InAlSb2 (R3m) (at 1.5 GPa) was studied in MACE-MPA-0 (machine-learned potential) (remark: without LO-TO splitting), where its highest optical phonon frequency at Γ equals 302 cm^-1.
hexagonal YZn<sub>3</sub>C<sub>2</sub> (yttrium zinc carbide) (No. 191) was studied in PET-OMat-S (machine-learned potential), where its volume per atom equals 13 Å^3/atom.